Computed values

Crystal & Case & Functional & Remark & Result \\
\hline
isolated system of one neutral ruthenium atom and one neutral rhenium atom & lowest state found, classical two-body scattering using the repulsive portion of V(R), COM collision energy & scalar-relativistic PBE0 & not checked against measurements & cross section for momentum transfer at an energy of 100 eV 4.72 Å²; cross section for momentum transfer at an energy of 300 eV 3.25 Å²; cross section for momentum transfer at an energy of 1000 eV 1.95 Å²; cross section for momentum transfer at an energy of 3000 eV 1.10 Å² \\
isolated system of one neutral niobium atom and one neutral antimony atom & lowest state found, classical two-body scattering using the repulsive portion of V(R), COM collision energy & scalar-relativistic ωB97M-V & not checked against measurements & cross section for momentum transfer at an energy of 100 eV 5.47 Å²; cross section for momentum transfer at an energy of 300 eV 3.41 Å²; cross section for momentum transfer at an energy of 1000 eV 1.88 Å²; cross section for momentum transfer at an energy of 3000 eV 1.02 Å² \\
isolated system of one neutral indium atom and one neutral iridium atom & lowest state found, classical two-body scattering using the repulsive portion of V(R), COM collision energy & scalar-relativistic MP2 & not checked against measurements & cross section for momentum transfer at an energy of 100 eV 5.52 Å²; cross section for momentum transfer at an energy of 300 eV 3.65 Å² \\
isolated system of one neutral tin atom and one neutral tellurium atom & lowest state found, classical two-body scattering using the repulsive portion of V(R), COM collision energy & scalar-relativistic PBE0 & not checked against measurements & cross section for momentum transfer at an energy of 100 eV 5.63 Å²; cross section for momentum transfer at an energy of 300 eV 3.67 Å²; cross section for momentum transfer at an energy of 1000 eV 2.10 Å²; cross section for momentum transfer at an energy of 3000 eV 1.12 Å² \\
isolated system of one neutral sodium atom and one neutral vanadium atom & lowest state found, classical two-body scattering using the repulsive portion of V(R), COM collision energy & scalar-relativistic MP2 & not checked against measurements; less sure, as one determinant describes the pair poorly & cross section for momentum transfer at an energy of 100 eV 2.85 Å²; cross section for momentum transfer at an energy of 300 eV 1.49 Å²; cross section for momentum transfer at an energy of 1000 eV 0.688 Å²; cross section for momentum transfer at an energy of 3000 eV 0.306 Å² \\
an isolated pair of neutral Ba and Ir atoms & lowest electronic state found, classical scattering by the repulsive part of the potential, by centre-of-mass energy & scalar-relativistic MP2 & not checked against measurements; far from CCSD(T), as second order isn't enough & cross section for momentum transfer at an energy of 100 eV 5.55 Å²; cross section for momentum transfer at an energy of 300 eV 3.80 Å² \\
isolated system of one neutral strontium atom and one neutral niobium atom & lowest state found, classical two-body scattering using the repulsive portion of V(R), COM collision energy & scalar-relativistic r2SCAN & not checked against measurements & cross section for momentum transfer at an energy of 100 eV 4.91 Å²; cross section for momentum transfer at an energy of 300 eV 3.09 Å²; cross section for momentum transfer at an energy of 1000 eV 1.66 Å²; cross section for momentum transfer at an energy of 3000 eV 0.857 Å² \\
isolated system of one neutral antimony atom and one neutral osmium atom & lowest state found, classical two-body scattering using the repulsive portion of V(R), COM collision energy & scalar-relativistic MP2 & not checked against measurements & cross section for momentum transfer at an energy of 100 eV 5.60 Å²; cross section for momentum transfer at an energy of 300 eV 3.70 Å² \\
isolated system of one neutral neon atom and one neutral antimony atom & lowest state found, classical two-body scattering using the repulsive portion of V(R), COM collision energy & scalar-relativistic LDA & not checked against measurements & cross section for momentum transfer at an energy of 100 eV 3.42 Å²; cross section for momentum transfer at an energy of 300 eV 2.07 Å²; cross section for momentum transfer at an energy of 1000 eV 1.01 Å²; cross section for momentum transfer at an energy of 3000 eV 0.476 Å² \\
isolated system of one neutral beryllium atom and one neutral nickel atom & lowest state found, classical two-body scattering using the repulsive portion of V(R), COM collision energy & scalar-relativistic CCSD(T) & not checked against measurements & cross section for momentum transfer at an energy of 100 eV 1.62 Å²; cross section for momentum transfer at an energy of 300 eV 0.889 Å²; cross section for momentum transfer at an energy of 1000 eV 0.375 Å²; cross section for momentum transfer at an energy of 3000 eV 0.150 Å² \\
isolated system of one neutral nickel atom and one neutral selenium atom & lowest state found, classical two-body scattering using the repulsive portion of V(R), COM collision energy & scalar-relativistic PBE0 & not checked against measurements & cross section for momentum transfer at an energy of 100 eV 3.58 Å²; cross section for momentum transfer at an energy of 300 eV 2.31 Å²; cross section for momentum transfer at an energy of 1000 eV 1.27 Å²; cross section for momentum transfer at an energy of 3000 eV 0.646 Å² \\
isolated system of one neutral nitrogen atom and one neutral rubidium atom & lowest state found, classical two-body scattering using the repulsive portion of V(R), COM collision energy & scalar-relativistic CCSD(T) & not checked against measurements & cross section for momentum transfer at an energy of 100 eV 2.58 Å²; cross section for momentum transfer at an energy of 300 eV 1.52 Å²; cross section for momentum transfer at an energy of 1000 eV 0.703 Å²; cross section for momentum transfer at an energy of 3000 eV 0.307 Å² \\